DFT results

compound & space group & system & theory & remark & result \\
\hline
ilmenite-type ZnSnO3 & R-3 & V substituting for Zn, 12.5% V & r²SCAN & - & net magnetic moment of the simulation cell (spin only) 2.918 μB; largest local spin magnetic moment μ_spin 2.238 μB \\
Ga2STe2 & No. 44 & (100)-oriented surface, 10.3 Å thin film & r²SCAN & - & surface energy per unit area 0.4 J/m^2 \\
GaBiO4 & No. 65 & O-site S (S_O) (next to 1 Bi and 2 Ga), 1/16 substitution & HSE06 & - & calculated maximum bandgap in the neighbourhood of the Fermi energy 1.119 eV; calculated HOMO-LUMO gap 0.040 eV \\
MgZn5S3Te3 & No. 156 & - & LDA & - & calculated maximum bandgap in the neighbourhood of the Fermi energy 0.299 eV; calculated HOMO-LUMO gap 0.299 eV \\
Ti3W & No. 63 & neutral W on the Ti site (W_Ti) (14-fold site), W-rich limit, 32-atom supercell & r²SCAN+rVV10 & - & defect formation enthalpy ΔHf 0.3 eV \\
Zr5In & No. 189 & In-site Cd (Cd_In), 1/6 substitution & MS-B86bl & - & near-Fermi-level density of states (DOS, window half-width ≈ 0.4 eV) 0.990 states/eV per atom \\
BeZn5S3Se3 & No. 8 & neutral S vacancy (V_S) (site 2 of 3), relative to the pure elements, supercell of 36 atoms & r²SCAN+rVV10 & doubtful: it includes the strain energy of another functional's geometry & defect formation enthalpy ΔHf 4.2 eV \\
TaW3Mo2 & No. 123 & - & PBEsol & - & near-Fermi-level density of states (DOS, window half-width ≈ 0.4 eV) 0.456 states/eV per atom; Hill-averaged shear modulus GH 138.8 GPa; VRH Young's modulus 358.9 GPa; elastic tensor component C11 507.9 GPa; elastic tensor component C12 183.5 GPa; elastic tensor component C13 178.4 GPa \\
La4AsPTe2 & No. 25 & - & PBEsol & - & bulk modulus B0 67 GPa \\
CaCo2SiGe & I4mm & - & r²SCAN & - & near-Fermi-level density of states (DOS, window half-width ≈ 0.4 eV) 0.441 states/eV per atom \\
hexagonal diamond Si & No. 194 & (10-11)-oriented surface, 10.3 Å film with H-terminated surfaces & PBEsol & - & surface energy γ relative to the bulk crystal and gas-phase H2 0.324 J/m^2 \\
ScIn2Al3N6 & No. 8 & neutral Al on the In site (Al_In) (site 2 of 2), 36-site supercell & r²SCAN & - & calculated maximum bandgap in the neighbourhood of the Fermi energy 2.362 eV; calculated HOMO-LUMO gap 2.362 eV \\
Ru2CoCuAl4 & P4mm & (110) surface, 8.4 Å film & PBEsol & - & total magnetic moment per atom 0.0 μB/atom \\
SrMg5 & P6/mmm & Pb substituting for Mg (6-fold site), 6.67% Pb & r²SCAN & - & near-Fermi-level density of states (DOS, window half-width ≈ 0.4 eV) 0.472 states/eV per atom \\
BeTlCl3 & No. 12 & (110)-oriented surface, 13.5 Å thin film & PBEsol & - & surface energy per unit area 0.1 J/m^2 \\
TaWN2 & No. 156 & - & LDA & - & near-Fermi-level density of states (DOS, window half-width ≈ 0.4 eV) 0.602 states/eV per atom \\
Sc5Ga2Si & No. 69 & neutral Ga on the Sc site (Ga_Sc) (14-fold site), relative to the pure elements, supercell of 32 atoms & PET-OMAD-S (machine-learned potential) & - & defect formation enthalpy ΔHf 0.1 eV \\
Ru2Ir9Ni & No. 123 & neutral Ni vacancy (V_Ni), relative to the pure elements, supercell of 48 atoms & PET-OMat-S (machine-learned potential) & - & defect formation enthalpy ΔHf 1.7 eV \\
Nb3AsP2 & No. 43 & (100)-oriented surface, 3.6 Å thin film & MGGAC & - & ionisation energy 4.6 eV \\
ZrMoSeTe3 & No. 156 & neutral Mo vacancy (V_Mo), relative to the pure elements, supercell of 24 atoms & r²SCAN+rVV10 & - & defect formation enthalpy ΔHf 3.3 eV \\
Sc5ZrP6 & C2/m & (010) surface, 11.1 Å film & PBEsol & - & surface energy per unit area 1.7 J/m^2 \\
ordered SnGe0.5Si1.5N4 & No. 160 & neutral N vacancy (V_N) (next to 1 Ge and 3 Si), relative to the pure elements, supercell of 28 atoms & r²SCAN+rVV10 & - & defect formation enthalpy ΔHf 3.6 eV \\
VSn2 & - & thin (0001)-oriented layer, ~7 Å thick, outermost Sn replaced by Ge & WC & - & near-Fermi-level density of states (DOS, window half-width ≈ 0.2 eV) 1.064 states/eV per atom; near-EF spin polarization 36.87 %; largest local spin magnetic moment μ_spin 2.611 μB \\
YB4 & P4/mbm & - & HSE12s & - & near-Fermi-level density of states (DOS, window half-width ≈ 0.4 eV) 0.097 states/eV per atom \\
PdAu2Zn5 & No. 12 & Pd-site Ni (Ni_Pd), 1/4 substitution & HISS & - & near-Fermi-level density of states (DOS, window half-width ≈ 0.4 eV) 0.191 states/eV per atom \\
Ca4IrO6 & R-3c & Ag substituting for Ca (8-fold site), 1 in 16 & PBEsol & - & ΔE_sub 6.2 eV \\
Ag6InAl & R-3 & (11-20) surface, 7.6 Å film & SOGGA & - & calculated energy gap 0.0 eV \\
HfZrCSb & P-3m1 & (11-20) surface, 5.1 Å film & HSE12s & - & near-Fermi-level density of states (DOS, window half-width ≈ 0.2 eV) 0.381 states/eV per atom \\
Hf2STe3 & Pm & Sb substituting for Te (site 2 of 3), 1 in 12 & LDA & doubtful: it includes the strain energy of another functional's geometry & ΔE_sub 1.3 eV \\
ScSeS & C2/m & neutral Sc-on-Se antisite, 36-atom cell, from the pure elements & r²SCAN & - & defect formation enthalpy ΔHf -1.3 eV \\
ZrTiTeSe2S & P2/m & - & OFR2 & doubtful: it includes the strain energy of another functional's geometry & ΔH_mix relative to ZrTiSe2S2 (P2/m) and ZrTiTe2Se2 (P2/m) 9.071 meV atom⁻¹ \\
TiAl3 & No. 139 & Al-site In (In_Al) (site 3 of 5), dopant: In, 8.33% & rSCAN & - & near-Fermi-level density of states (DOS, window half-width ≈ 0.4 eV) 0.369 states/eV per atom \\